Simulation summary

Crystal  System  Theory  Remark  Relative energy of La at this site vs. the film center (negative if more stable here) [eV per La]
free-standing (111) slab of polar orthorhombic (Pca21) ZrO2 with 6 cation layers  polar axis c, with 1 × (OH⁻ added on the positive face and H⁺ added on the negative face), doped with 1 La for Zr and 1 interstitial H per 46 Å² cell, dopants in the outermost cation layer at the polarization's negative face  LDA on r2SCAN+rVV10 geometries  the same calculation in r2SCAN+rVV10 missed its lab check  -1.938